Calculated properties

Compound	Symmetry	System	Functional	Remark	Ionization energy [eV]
cesium silver chloride Cs₂AgCl₇	I4/mmm	(010)-oriented surface, 3.8 Å film	HISS	-	7.82
ordered BaS₀.₂₅Se₀.₇₅(112̄0) surface	R3̄m	11.5 Å film	GGA-PBEsol	-	3.79
ordered Cd₀.₂Zn₀.₈Se₀.₄Te₀.₆(112̄0) surface	R3m	6.3 Å film	HSE	-	5.95
barium tin oxide BaSn₂O₃	C2/c	(110)-oriented surface, 5.0 Å film	r²SCAN	-	4.86
Ag₂GeSSe₂(100) surface	Cmc2₁	6.1 Å film	vdW-DF3-opt2	-	5.65
SrCoO6At	P312	(11-20) surface, 5.2 Å film	GGA-PBEsol	-	5.39
ordered GaP₀.₆Sb₀.₄(100) surface	Imm2	8.1 Å film	HSE	-	5.41
CaIrO4	P21/c	(010) surface, 10.3 Å film	r²SCAN	-	5.02
cubic K₂GeF₆(110) surface	-	11.6 Å film	GGA-PBEsol	-	8.62
InAsS3	-	neutral S vacancy (next to 1 As and 2 In) in a sheet, 20-atom cell	HSEsol	doubtful	5.87
Cu₂GeSe₃(010) surface	Cmc2₁	10.1 Å film	r²SCAN	-	4.99
indium aluminum phosphide In₂AlP₃	Cmc2₁	(010)-oriented surface, 10.5 Å film	GGA-PBEsol	-	5.12